{"formula": "HfZrO₄", "sg": "Pc", "case": "Hf vacancy (V_{Hf}), net spin 1 μB at charge -3 and 0 μB at charge -4", "xc": "DFT (r2SCAN)", "remark": "one charge is never the lowest (negative U); this method missed its lab check", "transition level above valence band (-3/-4) [eV]": 0.99, "transition level below conduction band (-3/-4) [eV]": 3.48}
{"formula": "OH-terminated a-SiO₂, 4.1 OH/nm²", "case": "etch step (*O)2Si(OH)2 + HF(g) + H2O(g) → (*O)SiF(OH)2 + *OH + H2O(g) (HF breaking the Si-O back bond, with H2O as the proton's relay), at a site where one Si atom starts bonded to O at 1.60, O at 1.63, O at 1.64, O at 1.64 Å, 1.45 nm² cell", "xc": "ωB97M-V//r2SCAN+rVV10 with a CCSD(T) cluster correction", "remark": "r2SCAN+rVV10 missed its lab check on barriers; one patch of a glass that a learned potential made; one site of one small amorphous model; the surface is metastable, as it has a lower form", "activation barrier (from the adsorbed state) [eV]": 0.92, "transition-state energy (relative to the separated reactants) [eV]": -0.31, "reverse barrier (from the adsorbed products) [eV]": 0.78}
{"formula": "a parallel bilayer of GaSe-type InS on ZrSe2 sliding from AbC AbbA to AbC BccB stacking", "case": "sites lettered from the bottom, anions in capitals, strained to a common lattice", "xc": "HSE06-D3(BJ) on r2SCAN+rVV10 geometries", "remark": "not checked against measurements", "change in the electrostatic potential step (vacuum above minus below) [mV]": -29.1, "switchable 2D polarization (half the magnitude of the change in the vertical dipole per area) [pC/m]": 0.129}
{"formula": "reaction Co(Me-amd)2* → Co(Me-amd)* + Me-amd* on Co/Si-terminated CoSi(100) precovered with 2.6 N(CH3)2 per nm²", "case": "1.56 nm² cell, Me-amd: N,N'-dimethylacetamidinate", "xc": "harmonic transition-state theory on r2SCAN+rVV10//rev-vdW-DF2", "remark": "the same calculation in rev-vdW-DF2 missed its lab check on clean surfaces' barriers; the energy of spin polarization is rev-vdW-DF2's; a lower path may have been missed; DFT didn't follow the whole path; the slab's lower magnetic state isn't used; may be too fast, as any rise to the separated fragments isn't counted; may be bound too weakly, as this method favours another spin", "log10 of the forward rate constant in s⁻¹ (200 °C)": 13.0, "log10 of the forward rate constant in s⁻¹ (300 °C)": 13.1, "log10 of the forward rate constant in s⁻¹ (400 °C)": 13.1}
{"formula": "cubic ZnSe", "case": "Ti at the Zn position (Ti_{Zn}), net spin 1 μB at charge +1 and 2 μB at charge 0", "xc": "DD-r2SCAN", "remark": "such barriers missed their lab check, and real ones can be far lower", "classical capture barrier from the configuration-coordinate curves (electron capture at charge +1) [eV]": 0.88, "Marcus capture barrier (electron capture at charge +1) [eV]": 0.82, "classical capture barrier from the configuration-coordinate curves (hole capture at charge 0) [eV]": 1.06, "Marcus capture barrier (hole capture at charge 0) [eV]": 0.96}
{"formula": "Si(100)-(2×1), with one Cl on each dimer atom", "case": "surface Si atom (bonded to 3 Si, and to O of the adsorbate; 1.9 Å below the adsorbate-free surface's top heavy atom) beside reacted BuPO3H2 (bonded to the surface, from which Cl came loose), coverage 0.42 per nm²", "xc": "r2SCAN on r2SCAN+rVV10 geometries", "remark": "other products may be lower", "Bader charge of Si (ground state) [e]": 0.74, "Bader charge of Si (with the core hole, counting its charge) [e]": -0.30}
{"formula": "the aqueous cleavage of the Si-N bond of SiF2-NH in the ring SiF2NH(SiH2NH)3 (a cluster model of silicon nitride) by HF2⁻", "case": "3 further explicit waters, etchant at 1 mol/L, associative path", "xc": "PBE0-D3(BJ)/SMD//B3LYP-D4", "remark": "this method missed its lab check", "Gibbs energy of the third transition state relative to the separated reactants (Si-O forms, 25 °C) [kJ/mol]": 36.6, "Gibbs energy of the fourth intermediate relative to the separated reactants (adduct, 25 °C) [kJ/mol]": 18.6, "Gibbs energy of the fourth transition state relative to the separated reactants (Si-N breaks and H transfer, 25 °C) [kJ/mol]": 29.3, "Gibbs energy of the product complex relative to the separated reactants (25 °C) [kJ/mol]": -50.3}
{"formula": "amorphous In2O3", "case": "O atom (bonded to 4 In at 2.14 to 2.21 Å), defect-free, quenched sample 5", "xc": "r2SCAN with semicore states", "remark": "such values missed their lab check; a learned potential made the glass", "quadrupole coupling C_Q of ¹⁷O [MHz]": 1.52}